Simulation summary

Sc₂HfGaC [P4/mmm, tetragonal] / r2SCAN / formation energy from the elements: -0.76 eV atom⁻¹